Computed values

reaction Ru(EtCp)(dmpd)* + H* → Ru(EtCp)* + Hdmpd* on Ru(10-11), Hdmpd: 2,4-dimethyl-1,3-pentadiene, dmpd: 2,4-dimethylpentadienyl
functional: harmonic transition-state theory on optB88-vdW//rev-vdW-DF2
remark: the same calculation in rev-vdW-DF2 missed its lab check on barriers; the path may rise further; only an estimate, as no saddle converged
log10 of the forward rate constant in s⁻¹ at 200 °C, per site at unit coverages: 3.5
log10 of the forward rate constant in s⁻¹ at 300 °C, per site at unit coverages: 5.1
log10 of the forward rate constant in s⁻¹ at 400 °C, per site at unit coverages: 6.2
log₁₀(k_−1/s⁻¹), reverse step, per site with θ = 1 for each reacting adsorbate, T = 300 °C: -19.8

elementary step *SiH₂N(C(CH₃)(NCH(CH₃)₂))(CH(CH₃)₂) → *SiHN(C(CH₃)(NCH(CH₃)₂))(CH(CH₃)₂) + *H on δ-Ni₂Si(100) (Ni-terminated, axes b < a < c)
functional: harmonic transition-state theory on RPBE//rev-vdW-DF2
200 °C forward rate constant, log10(k/s⁻¹): 12.0
300 °C forward rate constant, log10(k/s⁻¹): 12.2
400 °C forward rate constant, log10(k/s⁻¹): 12.4
log₁₀(k_−1/s⁻¹), reverse step, per site with θ = 1 for each reacting adsorbate, T = 300 °C: 12.1

the reaction Al(CH3)2Cl* → Al(CH3)2* + Cl* on Mo(110)
functional: harmonic transition-state theory on rev-vdW-DF2
remark: this method missed its lab check on barriers; it probably has a faster way to split
200 °C forward rate constant, log10(k/s⁻¹): 12.6
300 °C forward rate constant, log10(k/s⁻¹): 12.7
400 °C forward rate constant, log10(k/s⁻¹): 12.7
log₁₀(k_−1/s⁻¹), reverse step, per site with θ = 1 for each reacting adsorbate, T = 300 °C: 8.2
log₁₀ of the surface reaction probability per collision from the gas phase at 300 °C: 0.0

the reaction Co(CH3C(O)CHC(CH2)O)(acac)* → Co(acac)* + CH3C(O)CHC(CH2)O* on Si-terminated CoSi2(111), acac: acetylacetonate
functional: harmonic transition-state theory on optB88-vdW//rev-vdW-DF2
remark: the same calculation in rev-vdW-DF2 missed its lab check on barriers; the barrier may be too low, as DFT didn't follow the whole path; the barrier may be far too high, as the path may not begin at the reactant's lowest pose
200 °C forward rate constant, log10(k/s⁻¹): 9.9
300 °C forward rate constant, log10(k/s⁻¹): 10.4
400 °C forward rate constant, log10(k/s⁻¹): 10.8
log₁₀(k_−1/s⁻¹), reverse step, per site with θ = 1 for each reacting adsorbate, T = 300 °C: 5.2

Al(CH₃)₃Cl* → Al(CH₃)₂Cl* + CH₃* on Al-terminated Al₃Ta(110)
functional: harmonic transition-state theory on optB88-vdW//rev-vdW-DF2
remark: the same calculation in rev-vdW-DF2 missed its lab check on barriers; an earlier saddle may be higher
200 °C forward rate constant, log10(k/s⁻¹): 9.1
300 °C forward rate constant, log10(k/s⁻¹): 9.8
400 °C forward rate constant, log10(k/s⁻¹): 10.2
log₁₀(k_−1/s⁻¹), reverse step, per site with θ = 1 for each reacting adsorbate, T = 300 °C: 5.8

the reaction CH3C* → CH2C* + H* on Al-terminated γ-TiAl(110)
functional: harmonic transition-state theory on optB88-vdW//rev-vdW-DF2
remark: the same calculation in rev-vdW-DF2 missed its lab check on barriers
200 °C forward rate constant, log10(k/s⁻¹): 3.5
300 °C forward rate constant, log10(k/s⁻¹): 5.0
400 °C forward rate constant, log10(k/s⁻¹): 6.1
log₁₀(k_−1/s⁻¹), reverse step, per site with θ = 1 for each reacting adsorbate, T = 300 °C: 4.6

reaction CpH* → (Cp)* + H* on Ru/Si-terminated CsCl-type RuSi(110)
functional: harmonic transition-state theory on r2SCAN+rVV10//rev-vdW-DF2
remark: the same calculation in rev-vdW-DF2 missed its lab check on barriers
200 °C forward rate constant, log10(k/s⁻¹): 3.6
300 °C forward rate constant, log10(k/s⁻¹): 5.4
400 °C forward rate constant, log10(k/s⁻¹): 6.7
log₁₀(k_−1/s⁻¹), reverse step, per site with θ = 1 for each reacting adsorbate, T = 300 °C: 6.5
log₁₀ of the surface reaction probability per collision from the gas phase at 300 °C: -0.3

reaction Al(CH3CH(CH2)CH3)2(EtCp)* → Al(CH3CH(CH2)CH3)(EtCp)* + CH3CH(CH2)CH3* on Al/Ir-terminated IrAl(110)
functional: harmonic transition-state theory on rev-vdW-DF2
remark: this method missed its lab check on barriers; only an estimate, as no saddle converged
200 °C forward rate constant, log10(k/s⁻¹): 7.5
300 °C forward rate constant, log10(k/s⁻¹): 8.6
400 °C forward rate constant, log10(k/s⁻¹): 9.3
log₁₀(k_−1/s⁻¹), reverse step, per site with θ = 1 for each reacting adsorbate, T = 300 °C: 4.1
log₁₀ of the surface reaction probability per collision from the gas phase at 300 °C: 0.0

cyclo[CCHCHCCHCH]_ad → CHCHCCHCHC_ad on the (110) surface of W
functional: harmonic transition-state theory on rev-vdW-DF2
remark: this method missed its lab check on barriers
200 °C forward rate constant, log10(k/s⁻¹): 6.0
300 °C forward rate constant, log10(k/s⁻¹): 7.3
400 °C forward rate constant, log10(k/s⁻¹): 8.1
lg(k_rev/s⁻¹) at 300 °C: -5.9

the reaction HCl* → Cl* + H* on Ni/Si-terminated NiSi(111) precovered with 2.6 Si per nm², 1.16 nm² cell
functional: harmonic transition-state theory on optB88-vdW//rev-vdW-DF2
remark: the same calculation in rev-vdW-DF2 missed its lab check on clean surfaces' barriers
200 °C forward rate constant, log10(k/s⁻¹): 10.7
300 °C forward rate constant, log10(k/s⁻¹): 10.8
400 °C forward rate constant, log10(k/s⁻¹): 10.9
log₁₀(k_−1/s⁻¹), reverse step, per site with θ = 1 for each reacting adsorbate, T = 300 °C: 0.5
log₁₀ of the surface reaction probability per collision from the gas phase at 300 °C: -0.8

Ta(NH)F* → Ta(HF)N* on the N-terminated ε-TaN(101̄1) surface
functional: harmonic transition-state theory on RPBE//rev-vdW-DF2
remark: no saddle, and the path may rise further
200 °C forward rate constant, log10(k/s⁻¹): -19.7
300 °C forward rate constant, log10(k/s⁻¹): -13.8
400 °C forward rate constant, log10(k/s⁻¹): -9.6

decomposition of surface-bound CHC(CF₂)O to surface-bound CHC(CF)O and fluorine adatom on Cu(111)
functional: harmonic transition-state theory on rev-vdW-DF2
remark: this method missed its lab check on barriers
200 °C forward rate constant, log10(k/s⁻¹): 7.7
300 °C forward rate constant, log10(k/s⁻¹): 8.6
400 °C forward rate constant, log10(k/s⁻¹): 9.3
log₁₀(k_−1/s⁻¹), reverse step, per site with θ = 1 for each reacting adsorbate, T = 300 °C: 7.5

decomposition SiFI* → SiI* + F* over Si-terminated IrSi(011), indexed with b < a < c
functional: harmonic transition-state theory on r2SCAN+rVV10//rev-vdW-DF2
remark: the same calculation in rev-vdW-DF2 missed its lab check on barriers
200 °C forward rate constant, log10(k/s⁻¹): 6.4
300 °C forward rate constant, log10(k/s⁻¹): 7.5
400 °C forward rate constant, log10(k/s⁻¹): 8.3

dissociation of adsorbed CH₃CH(CH₃)OH into adsorbed CH₃CH(CH₃)O and H on the N/Ti-terminated TiN(100) surface
functional: harmonic transition-state theory on RPBE//rev-vdW-DF2
200 °C forward rate constant, log10(k/s⁻¹): 9.0
300 °C forward rate constant, log10(k/s⁻¹): 9.6
400 °C forward rate constant, log10(k/s⁻¹): 10.1
log₁₀(k_−1/s⁻¹), reverse step, per site with θ = 1 for each reacting adsorbate, T = 300 °C: 6.1
log₁₀ of the surface reaction probability per collision from the gas phase at 300 °C: -6.9

reaction Ru(tmm)(CO)* → Ru(CO)* + tmm* on Al-terminated RuAl(100), tmm: trimethylenemethane
functional: harmonic transition-state theory on rev-vdW-DF2
remark: this method missed its lab check on barriers; DFT didn't follow the whole path; an earlier saddle may be higher
200 °C forward rate constant, log10(k/s⁻¹): 2.0
300 °C forward rate constant, log10(k/s⁻¹): 3.7
400 °C forward rate constant, log10(k/s⁻¹): 4.9
log₁₀(k_−1/s⁻¹), reverse step, per site with θ = 1 for each reacting adsorbate, T = 300 °C: 3.9

the reaction cyclo[CCHCHCHCH]* → CHCHCHCHC* on Rh(111)
functional: harmonic transition-state theory on r2SCAN+rVV10//rev-vdW-DF2
remark: the same calculation in rev-vdW-DF2 missed its lab check on barriers; the slab's lower magnetic state isn't used
200 °C forward rate constant, log10(k/s⁻¹): 4.1
300 °C forward rate constant, log10(k/s⁻¹): 5.6
400 °C forward rate constant, log10(k/s⁻¹): 6.7
lg(k_rev/s⁻¹) at 300 °C: -0.1